Computed values

r2SCAN on HSE06 geometries run on monoclinic HfO2 in P2_1/c, Co at an interstitial site, charge 0, spin 1/2, about C1 symmetry, nucleus: Hf with 7 O at 2.10 to 2.26 Å and 1 Co at 2.75 Å, 2.75 Å from the atom with the most spin (remark: hardly checked against measurements for such a metal; the orbital term is left out, and may be large; the isotropic part lacks core polarization) finished: Hf-177 isotropic HFCC = -2.52 MHz, ¹⁷⁷Hf dipolar HFC A_dip (A∥ = A_iso + 2A_dip) = -2.96 MHz
r2SCAN ΔSCF on r2SCAN+rVV10 geometries run on a-SiO2 functionalized with OH at 4.1 groups/nm², Si atom (in C4H12NSi; bonded to 2 H and N, and to O of the surface) of the adsorbed product of the step O-H* + SiH2(NEt2)2 → O-SiH2(NEt2)* + HNEt2, adsorption density 0.69 nm⁻² (remark: its lab check passed, but had no case like this; one small patch, and a learned potential made the glass; the surface is metastable, as it has a lower form; the product may have lower forms) finished: Si 2p3/2 binding energy (referenced to the vacuum level of the adsorbate-free surface, calibrated to one measured line) = 107.44 eV, XPS chemical shift of Si 2p3/2 from the substrate component = -1.42 eV, initial-state contribution to the Si 2p3/2 core-level shift relative to the substrate peak = -1.34 eV, final-state contribution to the Si 2p3/2 core-level shift relative to the substrate peak = -0.08 eV
r2SCAN-D4/SMD//B3LYP-D4 with no outer waters run on aqueous complexation of [Fe(H2O)6]³⁺ with the dianion C3H5NO2S²⁻ yielding [Fe(C3H5NO2S)(H2O)3]⁺ plus 3 H2O, ligand, in any protonation state: L-cysteinate (remark: the same calculation in ωB97M-V/SMD missed its lab check; the method's mean absolute error on like measurements is 8.8 log units; a ligand is largely a radical, so the oxidation state is only formal) finished: log10 K_assoc at T = 25 °C = 48.7
transition-state theory on optB88-vdW//r2SCAN+rVV10 run on a-Si3N4 surface bearing 4.3 NH2 groups and 4.3 NH groups per nm², reaction [C5H7O2]* + Ru(chd)(CO)3 → [C5H7O2]Ru(chd)(CO)2* + CO (Ru(chd)(CO)3 = tricarbonyl(1,3-cyclohexadiene)ruthenium) at a full inhibitor layer of acetylacetone (enol) (bound by Hacac + NH2* → C5H7O2* + NH3; 3.4 per nm²), less one molecule per cell,, A = 1.16 nm², P = 10 Pa (remark: not checked against measurements; a lower path may exist; from a constrained structure, not a true saddle; its edge-sharing tetrahedra may be unusually reactive; one patch of a glass that a learned potential made; the slab has a lower form; with estimated vibrations) finished: Arrhenius activation energy of the surface reaction starting from the adsorbed state at 250 °C = 1.83 eV, decadic logarithm of the rate coefficient in s⁻¹ for reaction out of the adsorbed state at 250 °C = -4.2, log10 of the back-reaction rate constant in s⁻¹ at 250 °C = 9.2, log10 γ (γ = reaction probability per collision) at 250 °C = -13.9